Calculated properties

formula, case, theory, remark, result
clean molybdenum (110) surface, "ordered monolayer of the phosphonic acid C12H24F3O3P (R-PO(OH)2 → RPO3H* + ½ H2, R = 12,12,12-trifluorododecyl), Γ = 4.77 molecules nm⁻², 1/cell", optB88-vdW on rev-vdW-DF2 geometries, not checked against measurements, reaction energy per molecule relative to the uncoated surface and gas-phase molecules (negative = favorable) -4.35 eV
bare Cu(111), "ordered monolayer of the phosphonic acid C10H6F17O3P (R-PO(OH)2 → RPO3* + H2, R = 1H,1H,2H,2H-perfluorodecyl), 2.6 molecules per nm², 1 per cell", BEEF-vdW on rev-vdW-DF2 geometries, not checked against measurements, reaction energy per molecule relative to the uncoated surface and gas-phase molecules (negative = favorable) -0.95 eV; φ (uncoated substrate) 4.99 eV
clean (-111) surface of monoclinic ZrO2, "ordered monolayer of the amine C8H19N (R-NH2 → RNH2*, R = octyl), Γ = 4.51 molecules nm⁻², 2/cell", optB88-vdW on rev-vdW-DF2 geometries, not checked against measurements, reaction energy per molecule relative to the uncoated surface and gas-phase molecules (negative = favorable) -1.86 eV
hydroxylated α-Al2O3(0001) (15.3 bridging OH/nm²), "ordered monolayer of the silanetriol C12H12O3Si (O-H* + R-Si(OH)3 → O-Si(OH)2R* + H2O, R = biphenyl-4-yl), Γ = 3.41 molecules nm⁻², 2/cell", rev-vdW-DF2, not checked against measurements; the silanes aren't cross-linked, reaction energy per molecule relative to the uncoated surface and gas-phase molecules (negative = favorable) -0.78 eV; grafting energy per unit area from the vapour onto the ungrafted surface (negative = favourable) -2.7 eV/nm²
pristine (111) face of Cu2O, "ordered monolayer of the amine C18H39N (R-NH2 → RNH2*, R = octadecyl), Γ = 3.23 molecules nm⁻², 1/cell", BEEF-vdW on rev-vdW-DF2 geometries, not checked against measurements; a non-stoichiometric surface may be more stable; includes a rearrangement of the surface, reaction energy per molecule relative to the uncoated surface and gas-phase molecules (negative = favorable) -2.61 eV
"TiO2(101) (anatase, clean surface)", "ordered monolayer of the carboxylic acid C9H18O2 (R-COOH → RCOO* + H*, R = octyl, H* on a surface anion), Γ = 3.45 molecules nm⁻², 2/cell", rev-vdW-DF2, "not checked against measurements; protons moved, so the layer isn't quite the equation's product", reaction energy per molecule relative to the uncoated surface and gas-phase molecules (negative = favorable) -1.83 eV; grafting energy per unit area from the vapour onto the ungrafted surface (negative = favourable) -6.3 eV/nm²
H-passivated Si(111) surface with one H per top-layer Si, "ordered monolayer of the alkene C20H40 (Si-H* + R-CH=CH2 → Si-CH2CH2R*, R = octadecyl), Γ = 3.13 molecules nm⁻², 2/cell", BEEF-vdW on rev-vdW-DF2 geometries, not checked against measurements, reaction energy per molecule relative to the uncoated surface and gas-phase molecules (negative = favorable) -2.24 eV
clean tungsten (110) surface, "ordered monolayer of the phosphonic acid C8H19O3P (R-PO(OH)2 → RPO3H* + ½ H2, R = octyl), Γ = 4.04 molecules nm⁻², 2/cell", rev-vdW-DF2, not checked against measurements, reaction energy per molecule relative to the uncoated surface and gas-phase molecules (negative = favorable) -3.30 eV; grafting energy per unit area from the vapour onto the ungrafted surface (negative = favourable) -13.4 eV/nm²; φ (uncoated substrate) 5.12 eV
clean rhodium (111) surface, "ordered monolayer of the thiol C18H38S (R-SH → RS* + ½ H2, R = octadecyl), Γ = 5.36 molecules nm⁻², 1/cell", optB88-vdW on rev-vdW-DF2 geometries, not checked against measurements, reaction energy per molecule relative to the uncoated surface and gas-phase molecules (negative = favorable) -3.78 eV
bare Co(0001), "ordered monolayer of the sulfonic acid C18H38O3S (R-SO3H → RSO3* + ½ H2, R = octadecyl), 3.81 molecules per nm², 1 per cell", optB88-vdW on rev-vdW-DF2 geometries, not checked against measurements, reaction energy per molecule relative to the uncoated surface and gas-phase molecules (negative = favorable) -3.39 eV
α-quartz SiO2(0001) with 9.7 geminal silanols per nm², "ordered monolayer of the aminosilane C22H49NSi (O-H* + R-SiMe2(NMe2) → O-SiMe2R* + HNMe2, R = octadecyl), 3.25 molecules per nm², 2 per cell", BEEF-vdW on rev-vdW-DF2 geometries, not checked against measurements, reaction energy per molecule relative to the uncoated surface and gas-phase molecules (negative = favorable) -0.87 eV
clean (001) surface of monoclinic WO3, "ordered monolayer of the thiol C18H38S (R-SH → RS* + H*, R = octadecyl, H* on a surface anion), Γ = 3.69 molecules nm⁻², 2/cell", BEEF-vdW on rev-vdW-DF2 geometries, "not checked against measurements; protons moved, so the layer isn't quite the equation's product", reaction energy per molecule relative to the uncoated surface and gas-phase molecules (negative = favorable) -1.72 eV
pristine (100) face of TiN, "ordered monolayer of the thiol C11H24OS (R-SH → RS* + ½ H2, R = 11-hydroxyundecyl), Γ = 3.2 molecules nm⁻², 2/cell", rev-vdW-DF2, not checked against measurements, reaction energy per molecule relative to the uncoated surface and gas-phase molecules (negative = favorable) -2.10 eV; grafting energy per unit area from the vapour onto the ungrafted surface (negative = favourable) -6.7 eV/nm²; φ (uncoated substrate) 3.18 eV
bare monoclinic HfO2(001), "ordered monolayer of the phosphonic acid C12H11O3P (R-PO(OH)2 → RPO3H* + H*, R = biphenyl-4-yl, H* on a surface anion), 3.79 molecules per nm², 2 per cell", optB88-vdW on rev-vdW-DF2 geometries, not checked against measurements; includes a rearrangement of the surface, reaction energy per molecule relative to the uncoated surface and gas-phase molecules (negative = favorable) -4.45 eV
clean iridium (111) surface, "ordered monolayer of the phosphonic acid C12H27O3P (R-PO(OH)2 → RPO3H* + ½ H2, R = dodecyl), Γ = 4.49 molecules nm⁻², 2/cell", BEEF-vdW on rev-vdW-DF2 geometries, not checked against measurements; a thicker slab probably binds a little more strongly, reaction energy per molecule relative to the uncoated surface and gas-phase molecules (negative = favorable) -1.30 eV
clean ruthenium (0001) surface, "ordered monolayer of the sulfonic acid C18H38O3S (R-SO3H → RSO3* + ½ H2, R = octadecyl), Γ = 4.54 molecules nm⁻², 2/cell", optB88-vdW on rev-vdW-DF2 geometries, not checked against measurements, reaction energy per molecule relative to the uncoated surface and gas-phase molecules (negative = favorable) -3.95 eV
clean silver (111) surface, "ordered monolayer of the carboxylic acid C19H38O2 (R-COOH → RCOO* + ½ H2, R = octadecyl), Γ = 4.63 molecules nm⁻², 1/cell", r²SCAN+rVV10 on rev-vdW-DF2 geometries, not checked against measurements, reaction energy per molecule relative to the uncoated surface and gas-phase molecules (negative = favorable) -1.91 eV; φ (uncoated substrate) 4.53 eV
bare Au(111), "ordered monolayer of the thiol C12H26S (R-SH → RS* + ½ H2, R = dodecyl), 5.49 molecules per nm², 2 per cell", rev-vdW-DF2, not checked against measurements; without the metal adatoms that real thiolates bind; without the herringbone reconstruction, reaction energy per molecule relative to the uncoated surface and gas-phase molecules (negative = favorable) -1.35 eV; grafting energy per unit area from the vapour onto the ungrafted surface (negative = favourable) -7.4 eV/nm²